First-principles data

1. Al2NiSc [Cmcm, no. 63], monocrystalline with (111) top facet, current flow in the plane of that facet and normal to [1-10], zero surface specularity: r2SCAN + a Boltzmann size-effect model (remark: not checked against measurements; its bulk resistivity comes from a calculation that missed its lab check) film resistivity ρ at t = 5 nm, T = 295 K 48.4 μΩ-cm, film resistivity ρ at t = 10 nm, T = 295 K 35.5 μΩ-cm, film resistivity ρ at t = 20 nm, T = 295 K 28.5 μΩ-cm